crystal, space group, system, theory, remark, surface formation energy [J/m²], expt.
hexagonal NbNaSeS(11-20) slab, P-6m2, 6.8 Å thick, DFT-PBE, doubtful: it includes the strain energy of another functional's geometry, 1.14, -
tetragonal CdBaSbF(100) slab, P4/nmm, 9.3 Å thick, DFT-PBEsol, doubtful: it includes the strain energy of another functional's geometry, 0.53, -
orthorhombic NiPdGe2(100) slab, Pmn21, 5.4 Å thick, DFT-PBE, -, 1.11, -
orthorhombic SnCd2O4(010) slab, Pbam, 10.0 Å thick, DFT (LDA), doubtful: it includes the strain energy of another functional's geometry, 1.14, -
rhombohedral PtZnAs2(11-20) slab, R3m, 6.1 Å thick, SevenNet-l3i5 (machine-learned potential), -, 0.21, -
tetragonal In2CuPS2(100) slab, I-4m2, 8.0 Å thick, PET-OMat-S (machine-learned potential), -, 0.46, -
In2AlNP2, P3m1, "(11-20) surface, 7.7 Å film", DFT-PBEsol, -, 0.71, -
monoclinic ordered W0.5Mo0.5(001) slab, P21/m, 5.1 Å thick, PET-OMAD-S (machine-learned potential), -, 3.50, -
Sb3N5, Cmcm, "(001) surface, 15.6 Å film", SevenNet-l3i5 (machine-learned potential), -, 1.29, -
orthorhombic Zn2PdPt(110) slab, Cmcm, 10.4 Å thick, DFT-PBE, doubtful: it includes the strain energy of another functional's geometry, 1.45, -
sinoite (Si2N2O), -, "(010) surface, 11.0 Å thick", r2SCAN+rVV10, -, 2.42, -
trigonal Al3PAs2(11-20) slab, P3m1, 8.0 Å thick, DFT (r2SCAN), -, 0.89, -
rhombohedral In2O3(0001) slab, -, 9.7 Å thick, revPBE+D3(BJ), doubtful: it includes the strain energy of another functional's geometry, 1.53, -
monoclinic WVSi4(100) slab, C2/m, 15.7 Å thick, DFT-PBE, -, 2.29, -
delta-WN(11-20) slab, P-6m2, 4.3 Å thick, DFT-PBEsol, -, 2.26, -
hexagonal ZnTe(11-20) slab, P63mc, 6.5 Å thick, DFT-PBE, -, 0.22, "ZnTe (F-43m): surface energy 0.56 J/m² ((110) face, fracture energy, fracture experiments)"
HfTaNbC3, Imm2, "(010) surface, 9.0 Å film", DFT-PBE, doubtful: it includes the strain energy of another functional's geometry, 1.46, -
tetragonal Bi2O3(001) slab, P-421c, 11.1 Å thick, PET-OMAD-S (machine-learned potential), -, 0.58, -
tetragonal Cu3Fe(110) slab, P4/mmm, 5.4 Å thick, DFT-PBE, -, 1.69, -
InGa4As4Sb, R3m, "(11-20) surface, 6.2 Å film", PBE+D3(BJ), doubtful: it includes the strain energy of another functional's geometry, 0.73, -
MnP-type PtGe(010) slab, -, 7.4 Å thick, DFT-PBE, doubtful: it includes the strain energy of another functional's geometry, 1.21, -
zinc-blende GaAs, F-43m, "(110) surface, 4.1 Å film", MS2, doubtful: it includes the strain energy of another functional's geometry, 0.57, "surface energy 0.86 J/m² (zinc-blende, (110) face)"
tetragonal Fe2CeSi2(101) slab, I4/mmm, 7.3 Å thick, PET-OMat-S (machine-learned potential), -, 2.02, -
hexagonal IrLi(11-20) slab, P-6m2, 5.3 Å thick, RPBE, doubtful: it includes the strain energy of another functional's geometry, 1.65, -
3R-InCuO2(11-20) slab, -, 10.1 Å thick, CHGNet 0.3.0 (machine-learned potential), -, 0.49, -
tetragonal AlLiO2(001) slab, P41212, 14.1 Å thick, revTPSS, doubtful: it includes the strain energy of another functional's geometry, 1.67, -
rhombohedral BiNbLi2O6(11-20) slab, R-3, 7.8 Å thick, DFT-PBEsol, -, 1.09, -
bcc Nb(311) slab, -, 5.0 Å thick, DFT-PBEsol, -, 2.72, "Nb (Im-3m): mean surface energy 2.1 J/m² (high temperature, near melting point)"
orthorhombic ordered CdS0.8Se0.2(100) slab, Imm2, 4.2 Å thick, MACE-MPA-0 (machine-learned potential), -, 0.24, -
orthorhombic NiFeB2(010) slab, Pmn21, 5.1 Å thick, DFT-PBEsol, doubtful, 2.80, -
rhombohedral ordered Cd0.5Zn0.5Se0.5Te0.5(11-20) slab, R3m, 4.4 Å thick, SevenNet-l3i5 (machine-learned potential), -, 0.19, -
monoclinic ordered Ge0.5Si0.5O2(001) slab, P21/c, 7.0 Å thick, PBE+D3(BJ), doubtful: it includes the strain energy of another functional's geometry, 1.91, -